First-principles data

Within LAK on r²SCAN geometries, an O atom (bonded to 4 In; 2.55 Å from the defect) at interstitial H (charge +1; as a hydroxyl; nearest metals In at 2.4 Å, In at 2.6 Å, In at 2.7 Å, In at 2.9 Å and In at 3.0 Å) in a-In2O3 (remark: such values missed their lab check; a learned potential made the glass) is found to have a C_Q (e²qQ/h) of ¹⁷O of -1.63 MHz.
Within HSE06, a vanadium atom occupying an Al lattice site in ordered In0.125Al0.875N (Cm, No. 8) (ordered alloy, Wyckoff position 4b, coordinated by 4 N at an average distance of 1.90 Å) (remark: this method missed its lab check on levels) is found to have a no-phonon line energy for electron trapping by the defect in charge state +1 of 2.37 eV, a d_FC (electron capture, initial charge state +1) of 0.83 eV, an average phonon energy ⟨ħω⟩ for electron trapping at a defect of charge +1 of 93 meV, a lower-bound Huang-Rhys factor for capture of an electron by the defect with charge +1 of 8.9, a classical NMP barrier (e⁻ capture, initial charge state +1) of 0.72 eV and a vertical emission energy for radiative electron capture by the +1 state of 1.54 eV.